Simulation summary

4H-SiC covered by Ta0.7Ti0.3O2.35; dielectric-dependent PBE0 (remark: a learned potential made the glass); computed electronic band gap of the insulating layer: 5.198 eV
Ba(110) on top of TiN(110); r2SCAN+rVV10; interfacial work of separation: 2.15 J/m^2; effective work of adhesion min(W_sep, 2γ_metal): 0.80 J/m^2; angle of contact: 0 °; interfacial distance: 2.35 Å
Ir3Cd on ZrO2; r2SCAN with HSE06 band edges (remark: a learned potential made the glass; doubtful); p-type SBH: 3.726 eV
PbGe0.25Zr0.75O3/Ba0.5Pb0.5Hf0.5Ti0.5O3 heterostructure, pseudomorphic on Ba0.5Pb0.5Hf0.5Ti0.5O3(001); a dielectric-dependent hybrid + SOC (remark: this method failed a lab check: barrier for electrons); conduction band offset (Ba0.5Pb0.5Hf0.5Ti0.5O3 relative to PbGe0.25Zr0.75O3): 0.095 eV
C2/m BiS2(10-1) on I-42d MgSiAs2(001); r2SCAN+rVV10 with HSE06 band edges; valence band offset (BiS2 relative to MgSiAs2): -0.42 eV
LiPd(10-11) [P-6m2] deposited on Tm(10-11) [P63/mmc]; r2SCAN+rVV10; interfacial work of separation: 2.82 J/m^2; minimum interfacial distance: 2.67 Å; work function difference (LiPd minus Tm): 0.36 eV
Cu(111) on top of BaSO4(001); r2SCAN+rVV10; interfacial distance: 2.31 Å
ZnTiO3(10-14) [R-3]/ZnTe(110) [F-43m] stack; r2SCAN+rVV10 with HSE06 band edges; valence band offset (ZnTiO3 relative to ZnTe): -2.97 eV; conduction band offset (ZnTiO3 relative to ZnTe): -0.25 eV
TiAl3(001) [I4/mmm] deposited on HfPdSn(110) [F-43m]; r2SCAN+rVV10; minimum interfacial distance: 2.55 Å; interface dipole (ID): 0.16 eV
YRh5 on GaAs(110); r2SCAN with HSE06 band edges (remark: this method failed its lab check); n-type SBH: 0.70 eV; p-type SBH: 0.52 eV
Pd(001) on top of LaScO3(001); r2SCAN+rVV10 with HSE06 band edges; n-type SBH: 3.05 eV
SnO(001) [P4/nmm] with a PdHg(111) [P4/mmm] overlayer; r2SCAN+rVV10 with HSE06 band edges (remark: this method failed a lab check: a barrier's change between two metals on one substrate); n-type SBH: -0.23 eV; p-type SBH: 0.47 eV
crystalline Mo3ZrC4 on ZrO2, with 4.5 O/nm² at the interface; r2SCAN (remark: a learned potential made the glass; this method failed its lab check); effective work function: 4.021 eV
GaN covered by Al0.7Mg0.3O0.98N0.25; r2SCAN with hybrid band edges (remark: a learned potential made the glass; this method failed a lab check: barrier for electrons); conduction-edge offset (Al0.7Mg0.3O0.98N0.25 relative to GaN): 1.615 eV
MgB2(0001) [P6/mmm] deposited on InGaN2(100) [Pmc21] [wurtzite (11-20)]; r2SCAN+rVV10; minimum interfacial distance: 1.57 Å; interface dipole (ID): 1.35 eV
As-doped NiGe(101)/Ge(111) interface (As on Ge site), 1.79×10¹⁴ cm⁻²; r2SCAN (remark: a lone dopant may differ; an idealized interface; this method failed its lab check); E_rel (Ge site, NiGe interior, main interface site = 0): 0.58 eV
Pnma MgB4(101) on R-3m RbTbSe2(10-14); r2SCAN+rVV10; interfacial work of separation: 1.39 J/m^2; minimum interfacial distance: 2.52 Å; interface dipole (ID): -0.05 eV
Pd(111) on top of Mo2N(101); r2SCAN+rVV10 (remark: this method failed its lab check); interfacial work of separation: 3.54 J/m^2; effective work of adhesion min(W_sep, 2γ_metal): 3.54 J/m^2
PbSnO3/SrSnO3 heterostructure, pseudomorphic on PbSnO3(001); a dielectric-dependent hybrid + SOC; valence band offset (PbSnO3 relative to SrSnO3): 1.197 eV; computed band gap of PbSnO3: 3.003 eV; computed band gap of SrSnO3: 4.177 eV
substitutional Mn on the Al or Ga site at the Al0.25Ga0.75As/GaAs(001) heterointerface, 1.56×10¹⁴ cm⁻²; HSE06; segregation energy from bulk GaAs: 0.02 eV; segregation energy from bulk Al0.25Ga0.75As: -0.02 eV; partitioning energy (bulk Al0.25Ga0.75As minus bulk GaAs): 0.04 eV
amorphous Zn0.7Sc0.3O0.7N0.3 on 4H-SiC; dielectric-dependent PBE0 (remark: a learned potential made the glass); computed electronic band gap of the insulating layer: 2.848 eV
InGaP2(112) [P-4m2] [zincblende (110)] with a Zr5Si3(10-10) [P63/mcm] overlayer; r2SCAN+rVV10 with HSE06 band edges (remark: this method failed a lab check: a barrier's change between two metals on one substrate); n-type SBH: 0.77 eV; p-type SBH: 1.01 eV
Si(100) with a ZrRu2 overlayer; r2SCAN with HSE06 band edges (remark: this method failed its lab check); n-type SBH: 0.44 eV; p-type SBH: 0.68 eV
largely disordered MgPt on HfO2; r2SCAN with HSE06 band edges (remark: a learned potential made the glass; doubtful); p-type SBH: 4.009 eV
Pnma CaMnO3(010) on P63mc GaN(11-20); r2SCAN+rVV10; interfacial work of separation: 3.11 J/m^2; minimum interfacial distance: 1.90 Å; interface dipole (ID): 0.86 eV
HfSSe on Mo0.75W0.25Se2; r2SCAN+rVV10 with HSE06 band edges (remark: this method failed a lab check: barrier for holes); valence band offset (Mo0.75W0.25Se2 relative to HfSSe): 0.637 eV
LuVO4(100) [I41/amd] deposited on La2O3(01-11) [P-3m1]; r2SCAN+rVV10; interfacial work of separation: 0.87 J/m^2; minimum interfacial distance: 2.10 Å; interface dipole (ID): 1.06 eV
P21/c La2Si2O7(001) on Pnma GeS(100); r2SCAN+rVV10; interfacial work of separation: 0.49 J/m^2; minimum interfacial distance: 1.94 Å; interface dipole (ID): 0.39 eV
H-terminated diamond(100) with a Ta2Si overlayer; r2SCAN with HSE06 band edges (remark: this method failed its lab check); n-type SBH: 4.62 eV; p-type SBH: 0.68 eV
GaN(000-1) with a Pt2Sn3 overlayer; r2SCAN; γ_int: 1.53 J/m^2
P63/mmc Ti2AlN(0001) on Cmc21 BaZnF4(110); r2SCAN+rVV10; minimum interfacial distance: 1.97 Å; interface dipole (ID): 2.27 eV
SiGe(100) with a ScAs overlayer; r2SCAN with HSE06 band edges (remark: this method failed its lab check); n-type SBH: 0.66 eV; p-type SBH: 0.37 eV